| Formula | Space group | System | Functional | Result |
|---|---|---|---|---|
| CuAgHgSnSe4 | I-4 | - | HSE06 | calculated lowest direct bandgap 0.249 eV |
| Mg2H2O3 | P-3m1 | -2% uniaxial strain along [11-20] | DD-r²SCANH | calculated lowest direct bandgap 8.130 eV |
| ordered InSe0.5S0.5 | Cm | - | r²SCAN+D3(BJ) | calculated lowest direct bandgap 1.825 eV |
| inverse spinel magnesium gallate | Imma | - | HLE17 | calculated lowest direct bandgap 3.531 eV |
| LiSb3O4Br2 | Amm2 | - | PBEsol+D3 | calculated lowest direct bandgap 2.393 eV |
| CsO3Cl | R3m | constrained to the CsO3Br lattice | HSEsol | calculated lowest direct bandgap 7.265 eV |
| ordered Ga0.6In0.4As0.8Sb0.2 | Cm | - | HISS | calculated lowest direct bandgap 1.112 eV; harmonic mean of the directional hole effective masses 0.129 m_0 |
| K3RbBeAs2 | R3m | - | PBEsol0 | calculated lowest direct bandgap 2.150 eV |